Calculated properties

compound; space group; case; method; remark; computed E_gap [eV]; lab value
RbYTe2; P6_3/mmc, hexagonal; -; DFT-HSE06; -; 2.1; -
BiCd2BF4; I-4, tetragonal; -; DD-RSH-CAM with spin-orbit coupling; -; 2.0; -
Sr2DyTaO6; P2_1/c, monoclinic; -; DFT-HSE06; 4f levels left out; 5.5; -
SrErAl3SiO3N4; P6_3mc, hexagonal; -; GW (G₀W₀@r2SCAN); 4f levels left out; 4.3; -
HfTiO4; Pca21; -; DFT-HSE06; -; 4.4; HfTiO4 (orthorhombic, Pbcn): optical gap 3.42 eV (film, annealed, indirect allowed transition, XPS Hf:Ti 0.38:0.62, optical absorption)
MgMnVF6; P4_2nm, tetragonal; -; r2SCAN+U; -; 2.4; -
NaSrAlTiO5; C2, monoclinic; -; DFT-HSE06; -; 4.2; -
rock-salt SnSe; Fm-3m; -; HSEsol; -; 0.0; SnSe (orthorhombic, Pnma): band gap 0.9 eV
KNaHCl; R3m, rhombohedral; -; DFT-HSE06; -; 4.9; -
Gd2W3O12 (gadolinium tungstate); Ia-3d, cubic; -; DFT-HSE06; -; 6.1; -
Sr2AuO3; Cmcm, orthorhombic; -; DFT-HSE06; -; 2.9; -
Ag6Sn7Ge3P12; R3, rhombohedral; -; DFT-HSE06; -; 0.8; -
Sc3Ga2Al6Ge; C2/m, monoclinic; -; DFT-r2SCAN; -; 0.0; -
In2S3; Fddd; -; DFT-HSE06; -; 1.8; In2S3 (β, I41/amd): band gap 2.1 eV (indirect)
NaGaAs4; Pnma; -; DFT-HSE06; -; 0.8; -
Sc2ReRu; Fm-3m; no spin; DFT-r2SCAN; -; 0.0; -